Within HSE06, Sc4PdZnAl2 (space group R-3m) is found to have a density of states within about 0.4 eV of the Fermi level of 0.420 states/eV per atom.
Within LDA, a Hf-on-Y substitution (Hf_Y) (6-fold site) in Y3InN2 (space group P63/mmc) (1 out of 18) (remark: doubtful) is found to have a density of states within about 0.4 eV of the Fermi level of 0.427 states/eV per atom.
Within LDA, a Na-on-Si substitution (Na_Si) in A15 Cr3Si (1 out of 8) is found to have a density of states within about 0.4 eV of the Fermi level of 0.696 states/eV per atom.
V substituting for Mo (next to 6 Mo and 2 Nb) in NbW3Mo8 (space group Cmmm) (12.5% V) was studied in optB88-vdW, where its density of states within about 0.4 eV of the Fermi level equals 0.567 states/eV per atom.